originally adsorbate-free NiSi(010) (space group setting Pnma, shortest cell edge b) after an uptake of 21.3 H atoms/nm², 1.13 nm² surface cell / r²SCAN+rVV10 (remark: a rebuilt layer, which a real surface needn't reach; from a provisional projection; the starting surface has a lower form) / mean ICOHP per H–Si bond, added H with 1 Si neighbours: -6.03 eV / ICOBI bond index of the H–Si bonds, averaged over added H with Si coordination number 1: 0.87
originally adsorbate-free Si(100) with buckled dimer rows in p(2×2) order, with 1.7 HBr nm⁻² added by adsorption, 1.18 nm² surface cell / r²SCAN+rVV10 (remark: from a provisional projection) / mean ICOHP per H–Si bond, added H with 1 Si neighbours: -6.11 eV / ICOBI bond index of the H–Si bonds, averaged over added H with Si coordination number 1: 0.94
4H-SiC(0001), with one H on each top Si atom, after adsorbing 1.0 HF per nm², 0.98 nm² surface cell / r²SCAN+rVV10 (remark: a rebuilt layer, which a real surface needn't reach; from a provisional projection; on the hexagonally stacked one of this polytype's two terraces) / mean ICOHP per H–Si bond, added H with 1 Si neighbours: -6.72 eV / ICOBI bond index of the H–Si bonds, averaged over added H with Si coordination number 1: 0.81